Simulation summary

Task: estimate the the Bethe-Salpeter equation for an X-ray absorption spectrum (on r2SCAN's bands) result for CaBa$_2$C$_6$O$_6$N$_6$ (R-3, #148).
Answer: N K-edge XANES first-peak cross section (BSE) 2.76 Mb